Compound, Symmetry, Functional, Remark, ΔHf [eV per atom]
PdCuGa2, P4/mmm, rMS-RPBEl, doubtful: it relaxed to a cell whose proportions differ from the given one's by over 8%, -0.35
intermetallic TiAgInSn, "Pmmm, #47", OFR2, -, -0.11
Nb2Ni, I4/mcm, PET-OMat-S (machine-learned potential), -, -0.16
zinc tin oxide ZnSnO₃, "C2/m, #12", rVV10, -, -1.62
intermetallic TaNi₅, "Cmmm, #65", MACE-MPA-0 (machine-learned potential), -, -0.25
ZrW5N6, P-3m1, hybrid DFT (HSE06), doubtful: it includes the strain energy of another functional's geometry, -0.01
K₃H₂Cl, "P3̄m1, #164", DFT (r2SCAN), -, -0.93
intermetallic MoNiCu₂, "P4mm, #99", MACE-MPA-0 (machine-learned potential), -, 0.06
In3GaAlP5, R3m, DFT (PBEsol), -, -0.29
intermetallic TiPtCu₂, "Cmcm, #63", SevenNet-0 (machine-learned potential), -, -0.48
intermetallic CaYAgIn, "F4̄3m, #216", DFT (PBEsol), -, -0.43
intermetallic La₄PtIn₃, "Pmm2, #25", hybrid DFT (HSE06), -, -0.73
intermetallic ScNiAl₂, "Cmcm, #63", PET-OMat-S (machine-learned potential), -, -0.65
intermetallic Li₄CaBi₂, "R3̄m, #166", GAM, doubtful: it includes the strain energy of another functional's geometry, -0.26
scandium titanium palladium nitride ScTi₂PdN, "I4/mcm, #140", DFT (PBEsol), -, -1.19
GaAlP2, P2/m, DFT-LDA, doubtful: it includes the strain energy of another functional's geometry, -0.30
rubidium actinium lanthanum selenide Rb₂AcLaSe₄, "P2/m, #10", SevenNet-l3i5 (machine-learned potential), -, -1.81
Ba₂Fe₂Rh₂BiAs₃, "C2, #5", DFT (r2SCAN), -, -0.52
PtRhAl2, Fm-3m, MS2, doubtful: it includes the strain energy of another functional's geometry, -0.98
lithium bismuth antimonide Li₁₂Bi₃Sb, "Pm3̄m, #221", DFT (PBEsol), -, -0.59
InGa4As5, Imm2, r2SCAN+D3(BJ)-ATM, -, -0.42
copper niobium oxide CuNb₂O₆, "P1̄, #2", hybrid DFT (HSE06), not the ground state, -2.29
intermetallic Ni₂AuIn, "P4/mmm, #123", DFT (PBEsol), -, -0.13
Y₃BiS₄Se₂, "Pm, #6", HSE06+D3(BJ), -, -1.86
palladium iridium germanide PdIrGe, "P6₃mc, #186", DFT (r2SCAN), -, -0.28
intermetallic BaSrMgIn, "F4̄3m, #216", BEEF-vdW, -, -0.26
strontium gold germanide SrAuGe₃, "I4mm, #107", WC, -, -0.47
Au₂In₂S₃Se, "C2, #5", PET-MAD-S 1.6 (machine-learned potential), -, -0.45
InAl₃P₂Sb₂, "Amm2, #38", PET-MAD-S 1.6 (machine-learned potential), -, -0.36
NaIrSe2, P-3m1, DFT-LDA, -, -0.62
Hf2NbSe6, R-3, r2SCAN+D3(BJ)+SOC, doubtful: it includes the strain energy of another functional's geometry, -1.31
Ba3Sr3AsP2Br3, Cm, GAM, doubtful: it includes the strain energy of another functional's geometry, -1.31